With hybrid DFT (HSE06), we obtain for a neutral Ni self-interstitial (Ni_i) in cubic NiSn2 (Fm-3m, cubic) (24-site supercell, μ_Ni at the Ni-rich limit) (remark: doubtful: it includes the strain energy of another functional's geometry) a formation enthalpy of 0.90 eV. With DFT-PBEsol, we obtain for a neutral Ir monovacancy (V_Ir) (site 2 of 3) in tetragonal Sr2Ir4InGe3 (P-4m2, tetragonal) (30-atom cell, chemical potentials of the pure elements) a formation enthalpy of 1.40 eV. With hybrid DFT (HSE06), we obtain for a neutral W self-interstitial (W_i) in hexagonal ZrWN2 (P-6m2, hexagonal) (32-atom cell, chemical potentials of the pure elements) (remark: doubtful: it includes the strain energy of another functional's geometry) a formation enthalpy of 3.68 eV. Calculations on neutral antisite Mo on the N sublattice (Mo_N) (next to 2 Hf and 3 Mo) in hexagonal HfMoN2 (P-6m2, hexagonal) (32-atom cell, chemical potentials of the pure elements) with DFT (r2SCAN) yield a formation enthalpy of 5.46 eV. With DFT (r2SCAN), we obtain for neutral antisite Pt on the Ga sublattice (Pt_Ga) in tetragonal BaPt2Ga2 (I4/mmm, tetragonal) (25-atom cell, chemical potentials of the pure elements) a formation enthalpy of 0.86 eV. Calculations on a neutral Ca vacancy (8-fold site) in Ca3Ga3Si (P-1) (28-atom cell, from the pure elements) with hybrid DFT (HSE06) (remark: doubtful: it includes the strain energy of another functional's geometry) yield a formation enthalpy of 2.14 eV. With r²SCAN+D3(BJ), we obtain for a neutral Tl monovacancy (V_Tl) in cubic Rb2NaTlF6 (Fm-3m, cubic) (40-atom cell, chemical potentials of the pure elements) (remark: doubtful: the cell's symmetry or starting geometry may have kept it from a lower structure) a formation enthalpy of 11.23 eV. With DFT-PBEsol, we obtain for neutral antisite P on the Ru sublattice (P_Ru) (11-fold site) in hexagonal YRu6P4 (P-6m2, hexagonal) (33-atom cell, chemical potentials of the pure elements) a formation enthalpy of 1.52 eV. Calculations on a neutral La monovacancy (V_La) in tetragonal LaPd4Ag2 (I4/mmm, tetragonal) (28-atom cell, chemical potentials of the pure elements) with DFT-PBEsol yield a formation enthalpy of 5.33 eV. With DFT (r2SCAN), we obtain for a neutral Al monovacancy (V_Al) in monoclinic ordered In0.75Al0.25Sb (Pm, monoclinic) (32-atom cell, chemical potentials of the pure elements) a formation enthalpy of 2.73 eV. With hybrid DFT (HSE06), we obtain for a neutral Sn interstitial in Ba2AgZn3Sn4 (P-4m2) (30-atom cell, from the pure elements) (remark: doubtful: it includes the strain energy of another functional's geometry) a formation enthalpy of 1.99 eV. With OFR2, we obtain for neutral interstitial H (H_i) in trigonal Nb2MoAl3N6 (P3m1, trigonal) (48-atom cell, chemical potentials of the pure elements) (remark: doubtful: it includes the strain energy of another functional's geometry) a formation enthalpy of -0.73 eV.